Calculated properties

According to r²SCAN-D4//ωB97X-D3(BJ), the gas-phase ion-pair formation e⁻ + Ni(CO)(PMe3) → Ni(CO)⁻ + PMe3⁺ + e⁻ (remark: not checked against measurements) has an E_th (thermochemical, 0 K) of 8.80 eV. According to PBEsol (partly with r²SCAN force constants) + T-matrix and Boltzmann transport, Sb on In's site in wurtzite InN [P63mc] (charge +2, no free-carrier scattering, averaged over directions) (remark: the same calculation in r2SCAN missed its lab check on dopants that give free carriers; the defect's scattering is probably a little low; the host's gap nearly or wholly closes in this functional) has a lattice thermal conductivity κ_L (300 K, 1e17 defects/cm³) of 112 W/m·K, a lattice thermal conductivity (LTC) with 1 × 10^18 defects/cm^3 at T = 300 K of 111 W/m·K, a k_L (300 K, defect conc. 1e19 cm⁻³) of 105 W/m·K, a κ_L at 300 K with 1 × 10²⁰ defects/cm³ of 76.9 W/m·K and a lattice part of the thermal conductivity at 300 K with 1 × 10²¹ defects per cm³ of 35.3 W/m·K. According to HSE06-D3(BJ)//r²SCAN+rVV10, the etch step (*Ge)(*GeCl)(*Si)SiCl + Cl2(g) → (*Ge)(*Si)SiCl2 + *GeCl2 (Cl2 breaking the Si-Ge dimer bond) on Si0.5Ge0.5(100)-(2×1), with one Cl on each dimer atom (1.22 nm² cell) (remark: not checked against measurements; one random arrangement of the alloy) has an adsorption energy E_ads prior to reaction, with negative values for exothermic adsorption of -0.21 eV, a reaction energy relative to the separated reactants of -1.64 eV and a product energy relative to the isolated reactants, at the most favourable site found of -1.73 eV. At the ωB97M-V//ωB97X-D3(BJ) level, gas-phase negative ion formation via e⁻ + SiCl2Br → SiClBr + Cl⁻ (remark: not checked against measurements) shows an E_th (thermochemical, 0 K) of -0.85 eV. At the r²SCAN+rVV10 level, rock salt GaN with Zn on 12.5% of the cation sites and Hf on 12.5% of the cation sites (stress-free, one quasi-random Ga36Zn6Hf6N48 cell) shows an average Bader charge of Ga of 1.73 e, an average Bader charge of Hf of 2.44 e, an average Bader charge of Zn of 1.19 e and an average Bader charge of N of -1.75 e. At the r²SCAN+rVV10 level, a top Ga atom (originally bonded to 3 F and 2 O) carrying 1 py (py = pyridine) on fluorinated β-Ga2O3(010), θ(F) = 11.6 nm⁻² (surface unit cell of 1.37 nm²) (remark: the surface is metastable, as it has a lower form) shows a Bader charge of the Ga atom of 2.05 e, a total ligand charge from Bader analysis of 0.24 e, a Δz of the Ga atom (positive outward) of 0.19 angstrom, a minimum Ga-surface bond length of 1.89 angstrom and a no. of Ga-surface bonds left of 5. According to ωB97M-V//ωB97X-D3(BJ), the product complex of the gas-phase abstraction WH2Cp2 + OH → WHCp2 + H2O (doublet) (remark: not checked against measurements; strong spin-orbit coupling is left out) has a H_rel (298 K, separated reactants as zero) of -210.9 kJ/mol. According to transition-state theory on r²SCAN+rVV10, MoO2Cl2 adsorbed on a full inhibitor layer of trimethoxy(phenyl)silane (bound by SiPh(OMe)3 → SiC9H13O3* + ½ H2; 1.3 per nm²), less one molecule per cell, on bare Mo(110) surface (10 Pa gas pressure, 1.54 nm² cell) (remark: not checked against measurements; with estimated vibrations) has a lg θ_eq for molecular adsorption at 400 °C, with no reactions considered of 0.0. At the r²SCAN+rVV10//rev-vdW-DF2 level, the (131) surface of TiSi2 [Fddd] (outer planes as cut: TiSi2/TiSi/Si/TiSi2 at depths of 0.0/1.7/1.8/2.3 Å, axes: 4.8 × 8.3 × 8.5 Å) (remark: not checked against measurements; the surface reconstructs far from this termination) shows a surface formation energy of 2.35 J m⁻². At the HSE06 on r²SCAN geometries level, an In atom (bonded to 6 O; 3.56 Å from the defect) at an O vacancy holding two H (charge +2; as one H on metal and a hydroxyl; the missing O was bonded to 4 In; nearest metals In at 1.9 Å, In at 2.2 Å, In at 2.3 Å, In at 2.5 Å and In at 3.7 Å) in In2O3 (amorphous) (remark: such values missed their lab check, which had only other elements; a learned potential made the glass) shows a ¹¹⁵In nuclear quadrupole coupling constant (C_Q) of 149 MHz. At the B2GP-PLYP-D3(BJ)//ωB97X-D3(BJ) level, gaseous Rh(C5Me5) (name: (pentamethylcyclopentadienyl)rhodium) (remark: not checked against measurements; spin-contaminated) shows a vertical IP of 5.80 eV. According to RPBE on rescaled rev-vdW-DF2 geometries, P substituting for one Si atom at a depth of 5.1 Å in Si/Ti-terminated Ti5Si3(0001) (remark: the same calculation in rev-vdW-DF2 missed its lab check on pure metals) has an E_form(P_Si) with respect to PH3(g) − 3/2 H2(g) and solid Si of -0.76 eV.